We ran r²SCAN-D4//rev-vdW-DF2 on solid Ga(CH2SiMe3)3 (CH2SiMe3 has SMILES C[Si](C)(C)[CH2-]) (molecular crystal, space group P-1, 2 formula units per primitive cell, hypothetical packing copied from the In analogue) (remark: the same calculation in rev-vdW-DF2 missed its lab check on differences between like compounds) and found that its static sublimation energy (no vibrations) is 96.6 kJ/mol, its sublimation enthalpy at 298 K (estimated as the static energy minus 2RT) is 91.6 kJ/mol and its D4 dispersion part of the static sublimation energy is 79.0 kJ/mol. We ran ωB97X-D3(BJ) on gaseous InF3(NCMe)⁻ (doublet, in loosely held pieces, anion of: (acetonitrile)trifluoroindium) and found that its zero-point energy is 1.393 eV.